With r2SCAN+rVV10, we obtain for a surface Mo atom (bonded to H, O and 10 Mo, and to O of the adsorbate; 1.1 Å below the adsorbate-free surface's top heavy atom) beside reacted CF3COOH (split into C2F3O2 (on Mo) and H (on Mo)) on Mo(110), with half a layer of O in threefold hollows (2×1) (coverage 0.89 per nm²) (remark: other products may be lower) a bond length Mo-H of 1.85 Å, a bond length Mo-O of 2.07 Å, a shortest bond length Mo-Mo of 2.64 Å, a longest bond length Mo-Mo of 3.24 Å and a bond length Mo-O (to the adsorbate) of 2.34 Å.